Simulation summary

Compound & Symmetry & Method & ΔH$_{mix}$ relative to Bi$_{2}$SSe$_{2}$ (R-3m) and Sb$_{2}$SSe$_{2}$ (R-3m) [meV per atom] & Shear modulus (VRH average) [GPa] & Young's modulus (Voigt–Reuss–Hill average) [GPa] & ν$_{VRH}$ \\
\hline
monoclinic BiSSbSe$_{2}$ & P2/m, No. 10 & LDA & 1.796 & 28.17 & 70.08 & 0.244 \\